We ran GGA-PBE on ErFeNiSi2 (I-4m2) and found that its V/N is 14.8 Å^3/atom.

When Ba2CuS3 (P-6) is calculated with GGA-PBE, the V/N is 35.5 Å^3/atom.

We ran PBE+U on Sr2Mn2GeO7 (P-421m) and found that its V/N is 15.5 Å^3/atom.

We ran PW91 on ordered Sn0.5Ge0.5Se (Cm) and found that its V/N is 25.7 Å^3/atom.